Computed values

- orthorhombic SiGe3O8 [Immm], B_Ge center (site 1 of 2), x_B = 16.7%: GGA-PBEsol a 5.615 Å, b-axis lattice constant 6.145 Å, unit cell dimension c 6.239 Å, average distance from the dopant site to its 6 nearest neighbors 1.983 Å, relative change in volume per atom -0.581 %
- orthorhombic Ti9WGe6 [Amm2], Si_Ge center (site 2 of 4), site fraction 1/12: GGA-PBE substitutional energy -0.32 eV
- cubic LiMg4B3N6 [Im-3m]: r²SCAN mean high-frequency relative permittivity 4.245, n_avg (long-wavelength limit, mean over directions) 2.060, Δn (ne − no) 0.000
- Sc3In2N5 [C2/m], (100) surface, 18.6 Å film: GGA-PBEsol theoretical direct band gap 0.263 eV
- hexagonal NbWS2Se2 [P-6m2], Bi_W center, site fraction 1/4: LDA DOS within ~0.4 eV of EF 0.517 states/eV per atom
- monoclinic GeBiSbTe4 [P21/m]: rev-vdW-DF2 harmonic average of the effective mass of holes over crystal directions 0.072 m_e
- tetragonal K2TaNbO6 [P4/mmm]: MACE-MPA-0 (machine-learned potential) average volume per atom 13.2 Å³/atom
- tetragonal Na2Au(101) surface [I4/mcm], film thickness 8.8 Å: PBE+D4 (remark: doubtful: it includes the strain energy of another functional's geometry) E_surf 0.43 J/m²